## clean Mo(110) surface, full inhibitor layer of hexamethyldisilazane (bound by SiMe3(NHSiMe3) → SiC3H10N* + SiC3H9*), 1.54 nm² surface unit cell, packing density 1.3 molecules/nm²
r²SCAN+rVV10 results
mean length of the N-Mo bonds to the surface: 2.20 Å
mean Bader charge of a molecule's largest adsorbed fragment: -0.63 e
change in the cell's dipole moment from the uninhibited surface (positive if its positive end points outward): 1.14 e Å